Compound	System	Theory	Remark	Outward kinetic energy of the emitted fluorine atom far from the surface, estimated for a recoil of 4.32 eV [eV]
(0001)-oriented ruthenium with 4.0 × 10¹⁴ fluorine atoms/cm² added to its bare surface	recoil ejection of F from the surface, F sitting 0.01 Å below the top atom, 3-fold coordinated to substrate Ru, kicked straight out along the normal, lateral cell area 0.76 nm², 0 K	r2SCAN molecular dynamics	not checked against measurements; the fragment may still share charge with the slab where its flight was stopped	0.12